First-principles data

B bound to the Si vacancy in titanium disilicide (TiSi2) in Cmcm (lowest in energy of the symmetry-distinct Si sites, B coordination: 2 Si + 6 Ti, incl. vacancy formation relative to elemental Si, B2H6 reacting to give trapped B and free H2) was studied in RPBE on rescaled r2SCAN geometries (remark: not checked against measurements), where its solution energy (without zero-point energy) equals 0.53 eV and its solution energy (with zero-point energy from r2SCAN) equals 0.19 eV. heavily phosphorus-doped GaN (P63mc, 2.78% of the nitrogen replaced, 1.2×10²¹ dopant atoms/cm³) (neutral dopants in a periodic supercell, undoped r2SCAN lattice parameters, without SOC) was studied in LAK on r2SCAN geometries (remark: not checked against measurements), where its shift on doping of the lowest level into which the valence band edge splits equals -0.241 eV, its spectral weight of the lowest level into which the valence band edge splits equals 41 %, its shift on doping of the second-lowest level into which the valence band edge splits equals 0.299 eV and its spectral weight of the second-lowest level into which the valence band edge splits equals 55 %.